Relaxed structures from a DFT study of one impact of a neutral 25 eV Ar atom on Si0.5Ge0.5(100)-(2×1), with one Cl on each dimer atom; incident along the normal, aimed at a point 0.1 Å from the highest Si atom, on a line that passes 0.64 Å from Cl 1.9 Å above the top and 0.10 Å from Si at the top

They can include metastable forms, forms that only their symmetry keeps from distorting, and reference structures, such as a clean host or a free molecule. Many lattices were held, and may come from another functional. Learned potentials proposed many of the starting structures, and made any amorphous part.

A slab after an impact (14 Cl, 55 Ge, 32 H and 56 Si atoms), relaxed in r2SCAN with the first 64 atoms held:
157
Lattice="11.0667 11.0667 0 -11.0667 11.0667 0 0 0 25.2" pbc="T T F"
H -0.812 1.961 2.027
H 0.814 3.579 2.035
H -3.577 4.716 2.039
H 1.926 4.693 2.019
H -1.945 6.337 2.039
H 3.593 6.367 2
H -6.345 7.495 2.027
H -0.819 7.492 2.04
H 4.722 7.495 2.027
H -4.719 9.117 2.04
H 0.82 9.111 2.042
H 6.348 9.117 2.04
H -9.136 10.231 2.012
H -3.603 10.232 2.009
H 1.931 10.231 2.012
H 7.464 10.232 2.009
H -7.471 11.91 2.008
H -1.937 11.904 2.006
H 3.596 11.91 2.008
H 9.13 11.904 2.006
H -6.362 12.985 2.013
H -0.812 13.028 2.027
H 4.704 12.985 2.013
H 0.814 14.645 2.035
H -4.697 14.669 2.013
H 6.37 14.669 2.013
H -3.577 15.783 2.039
H 1.926 15.76 2.019
H -1.945 17.403 2.039
H 3.593 17.434 2
H -0.819 18.559 2.04
H 0.82 20.177 2.042
Si 0 2.767 2.954
Si -2.767 5.533 2.954
Ge 2.767 5.533 2.954
Si -5.533 8.3 2.954
Si 0 8.3 2.954
Si 5.533 8.3 2.954
Ge -8.3 11.067 2.954
Ge -2.767 11.067 2.954
Ge 2.767 11.067 2.954
Ge 8.3 11.067 2.954
Ge -5.533 13.833 2.954
Si 0 13.833 2.954
Ge 5.533 13.833 2.954
Si -2.767 16.6 2.954
Ge 2.767 16.6 2.954
Si 0 19.367 2.954
Si 1.383 1.383 4.337
Ge -1.383 4.15 4.337
Si 4.15 4.15 4.337
Si -4.15 6.917 4.337
Si 1.383 6.917 4.337
Si 6.917 6.917 4.337
Ge -6.917 9.683 4.337
Ge -1.383 9.683 4.337
Ge 4.15 9.683 4.337
Ge 9.683 9.683 4.337
Ge -4.15 12.45 4.337
Si 1.383 12.45 4.337
Ge 6.917 12.45 4.337
Ge -1.383 15.217 4.337
Si 4.15 15.217 4.337
Si 1.383 17.983 4.337
Ge 0.006 0.043 5.747
Si 2.718 2.81 5.665
Si 0.039 5.523 5.699
Si -2.809 8.302 5.685
Ge 2.743 8.297 5.735
Si 8.26 8.301 5.668
Si -5.52 11.048 5.712
Si 5.555 11.04 5.682
Si 2.727 13.87 5.663
Ge -5.526 16.589 5.701
Si 0.042 16.586 5.671
Ge 5.536 16.585 5.739
Ge 2.758 19.339 5.738
Ge -2.757 2.758 5.782
Ge 0.026 11.102 5.776
Ge -2.719 13.794 5.778
Ge 4.137 12.438 6.944
Ge -1.41 6.908 6.999
Si -9.662 9.699 7.046
Ge -6.959 12.453 6.977
Si -4.128 15.209 7.036
Ge -1.402 17.961 6.958
Si 1.355 4.134 7.121
Si 1.441 9.728 7.113
Ge 6.906 9.666 7.127
Si 1.349 15.216 7.087
Si 6.901 15.197 7.116
Si -1.343 1.422 7.177
Ge 4.147 6.908 7.163
Ge -4.16 9.665 7.165
Si -1.333 12.463 7.229
Ge 4.153 17.974 7.231
Si -2.773 16.584 8.326
Ge 0.002 19.365 8.34
Si -2.809 5.54 8.378
Ge 0 8.339 8.378
Si -8.307 11.057 8.364
Si 2.857 11.107 8.427
Ge -5.533 13.842 8.356
Ge 5.481 13.763 8.438
Si 5.495 8.309 8.55
Ge 8.331 11.105 8.537
Si 0.013 2.778 8.556
Ge 2.718 5.509 8.58
Si -5.541 8.297 8.642
Ge -2.716 11.065 8.63
Si 0.076 13.847 8.561
Ge 2.713 16.509 8.611
Si -4.143 17.897 9.707
Si -6.978 9.769 9.839
Si -9.642 12.375 9.802
Si 1.648 12.571 9.82
Si -1.293 20.741 9.776
Ge -1.449 4.227 9.87
Si -4.171 6.784 9.856
Ge 1.3 6.987 9.945
Si -1.225 9.697 9.911
Si 4.217 9.786 9.868
Ge -4.242 12.484 9.919
Ge -6.859 15.174 9.916
Ge -1.412 15.312 9.858
Ge 1.274 18.02 9.938
Ge 6.802 12.351 9.958
Ge 3.95 14.888 9.97
Ge -2.373 18.953 10.873
Si 0.454 21.676 11.024
Ge -2.266 7.79 11.086
Ge -8.84 8.884 11.079
Ge 2.313 8.926 11.064
Si 0.639 10.758 11.066
Si -6.059 11.512 11.108
Ge -7.801 13.252 11.084
Ge 7.708 14.318 11.095
Ge -3.318 14.4 11.1
Si 5.887 16 11.101
Si -5.025 16.183 11.064
Si -0.527 6.037 11.15
Si -0.6 17.17 11.153
Si 5.541 10.953 11.479
Cl 7.019 9.446 12.217
Cl 10.943 11.083 12.937
Cl -5.548 5.548 13.026
Cl 5.631 5.746 12.976
Cl -5.59 11.005 13.036
Cl 0.097 11.205 12.998
Cl -0.069 5.556 13.088
Cl -2.791 8.309 13.124
Cl -8.365 8.424 13.146
Cl 2.839 8.499 13.132
Cl -8.368 13.748 13.117
Cl -0.239 16.733 13.124
Cl -2.841 13.919 13.163
Cl 8.217 13.886 13.167

A free molecule (2 Cl and 1 Ge atoms), relaxed in r2SCAN:
3
pbc="F F F"
Cl -1.324 0.603 -0.965
Ge 0.04 -0.915 -0.176
Cl 1.284 0.312 1.14
